Calculated properties

r2SCAN meta-GGA run on 4H-SiC, S replacing Si (SSi), 4H polytype, charge -1, Cs symmetry, atom: the defect's S, with 3 C as neighbours finished: single-atom (Einstein) wavenumber (stiffest axis, with all other atoms held) = 368 cm-1, single-atom (Einstein) wavenumber (middle axis, with all other atoms held) = 351 cm-1, single-atom (Einstein) wavenumber (softest axis, with all other atoms held) = 315 cm-1, single-atom (Einstein) wavenumber (stiffest axis, with all other atoms held, 96-site cell, one k-point) = 347 cm-1